- gaseous Rh(OMe), name: methoxorhodium: binary-encounter-Bethe (BEB) theory on Hartree-Fock orbitals with an ωB97M-V threshold (remark: not checked against measurements; Hartree-Fock's electronic state may differ from DFT's) peak electron-impact total ionization cross section (TICS) 10.7 Å², electron energy E<sub>max</sub> at peak ionization cross section 80 eV
- gaseous SiF(OMe), name: fluoro(methoxo)silicon: binary-encounter-Bethe (BEB) theory on Hartree-Fock orbitals with an ωB97M-V threshold (remark: not checked against measurements) peak electron-impact total ionization cross section (TICS) 7.70 Å², electron energy E<sub>max</sub> at peak ionization cross section 86 eV
- gaseous IrH2F, name: fluorodihydridoiridium: binary-encounter-Bethe (BEB) theory on Hartree-Fock orbitals with an ωB97M-V threshold (remark: not checked against measurements; Hartree-Fock's electronic state may differ from DFT's) peak electron-impact total ionization cross section (TICS) 7.58 Å², electron energy E<sub>max</sub> at peak ionization cross section 84 eV
- gaseous S2, name: disulfur: binary-encounter-Bethe (BEB) theory on Hartree-Fock orbitals with an ωB97M-V threshold peak electron-impact total ionization cross section (TICS) 7.07 Å²
- gaseous styrene: binary-encounter-Bethe (BEB) theory on Hartree-Fock orbitals with an ωB97M-V threshold peak electron-impact total ionization cross section (TICS) 17.1 Å²
- gaseous Hf(NMe2)2, name: bis(dimethylamido)hafnium: binary-encounter-Bethe (BEB) theory on Hartree-Fock orbitals with an ωB97M-V threshold (remark: not checked against measurements; Hartree-Fock's electronic state may differ from DFT's) peak electron-impact total ionization cross section (TICS) 21.1 Å², electron energy E<sub>max</sub> at peak ionization cross section 68 eV
- gaseous HfMeCl3, name: trichloro(methyl)hafnium: binary-encounter-Bethe (BEB) theory on Hartree-Fock orbitals with an ωB97M-V threshold (remark: not checked against measurements; Hartree-Fock's electronic state may differ from DFT's) peak electron-impact total ionization cross section (TICS) 15.4 Å², electron energy E<sub>max</sub> at peak ionization cross section 72 eV
- gaseous IrOBr, name: bromooxoiridium: binary-encounter-Bethe (BEB) theory on Hartree-Fock orbitals with an ωB97M-V threshold (remark: not checked against measurements; Hartree-Fock's electronic state may differ from DFT's) peak electron-impact total ionization cross section (TICS) 9.78 Å², electron energy E<sub>max</sub> at peak ionization cross section 78 eV
- gaseous YCl3(OMe2), name: trichloro(dimethyl ether)yttrium: binary-encounter-Bethe (BEB) theory on Hartree-Fock orbitals with an ωB97M-V threshold (remark: not checked against measurements; Hartree-Fock's electronic state may differ from DFT's) peak electron-impact total ionization cross section (TICS) 19.7 Å², electron energy E<sub>max</sub> at peak ionization cross section 74 eV
- gaseous IrCl(CO)2, name: dicarbonylchloroiridium: binary-encounter-Bethe (BEB) theory on Hartree-Fock orbitals with an ωB97M-V threshold (remark: not checked against measurements; Hartree-Fock's electronic state may differ from DFT's) peak electron-impact total ionization cross section (TICS) 13.1 Å², electron energy E<sub>max</sub> at peak ionization cross section 84 eV
- gaseous AlCl2(dmp), name: dichloro(3-dimethylaminopropyl)aluminium: binary-encounter-Bethe (BEB) theory on Hartree-Fock orbitals with an ωB97M-V threshold (remark: not checked against measurements) peak electron-impact total ionization cross section (TICS) 23.3 Å², electron energy E<sub>max</sub> at peak ionization cross section 74 eV
- gaseous SiEt3, name: triethylsilicon: binary-encounter-Bethe (BEB) theory on Hartree-Fock orbitals with an ωB97M-V threshold (remark: not checked against measurements) peak electron-impact total ionization cross section (TICS) 20.2 Å², electron energy E<sub>max</sub> at peak ionization cross section 70 eV
- gaseous NbOF2, name: difluorooxoniobium: binary-encounter-Bethe (BEB) theory on Hartree-Fock orbitals with an ωB97M-V threshold (remark: not checked against measurements; Hartree-Fock's electronic state may differ from DFT's) peak electron-impact total ionization cross section (TICS) 6.90 Å², electron energy E<sub>max</sub> at peak ionization cross section 106 eV
- gaseous Mo(SiH3)F5, name: pentafluoro(silyl)molybdenum: binary-encounter-Bethe (BEB) theory on Hartree-Fock orbitals with an ωB97M-V threshold (remark: not checked against measurements; Hartree-Fock's electronic state may differ from DFT's) peak electron-impact total ionization cross section (TICS) 11.6 Å², electron energy E<sub>max</sub> at peak ionization cross section 106 eV
- gaseous AlH2Cl, name: chlorodihydridoaluminium: binary-encounter-Bethe (BEB) theory on Hartree-Fock orbitals with an ωB97M-V threshold (remark: not checked against measurements) peak electron-impact total ionization cross section (TICS) 6.98 Å², electron energy E<sub>max</sub> at peak ionization cross section 62 eV
- gaseous TeCl(NH2), name: amidochlorotellurium: binary-encounter-Bethe (BEB) theory on Hartree-Fock orbitals with an ωB97M-V threshold (remark: not checked against measurements) peak electron-impact total ionization cross section (TICS) 10.6 Å², electron energy E<sub>max</sub> at peak ionization cross section 64 eV